Computed values

Compound  Case  Theory  Remark  Result
carbon as an interstitial impurity at the asymmetric 35.4° Σ27 boundary (1 -4 1)∥(-11 -4 5) of bcc molybdenum  MLIP stability rank 28/67 (rank 1 most stable), solute coverage 0.79 atoms/nm²  PBEsol  not checked against measurements  E_seg relative to the most stable site in bulk Mo (negative if bound) -1.12 eV
O diffusion along the coincidence interface of Mo(110) with Ti-terminated TiN(111)  14:13 heterointerface supercell, azimuthal angle 0.8°, misfit strain of 0.2% and -2.7% accommodated in TiN  r2SCAN  this method missed its lab check; an idealized interface  E_seg relative to the most stable bulk Mo site (negative = bound) -3.35 eV